Simulation summary

* RbIn2Br6 [P-4]: HSE calculated band gap Eg 3.4 eV
* Ti2Al3C4 [P63/mmc]: r²SCAN calculated band gap Eg 0.0 eV
* Li2Pd3O7 [P3]: DD-r2SCANH with spin-orbit coupling calculated band gap Eg 3.0 eV
* Fe11CaO16 [P-4m2]: HSE calculated band gap Eg 1.2 eV
* NaF6B [P-1]: DD-r2SCANH calculated band gap Eg 12.4 eV
* Nb3I8 (triniobium octaiodide) [P3m1]: HSE calculated band gap Eg 1.0 eV
* Mn2LaRaO5 [Pmc21]: r²SCAN calculated band gap Eg 1.0 eV
* CsGeCl3 (cesium germanium chloride) [P63mc]: HSEsol calculated band gap Eg 4.7 eV
* Cu5KS3 [P2/m]: HSE calculated band gap Eg 1.1 eV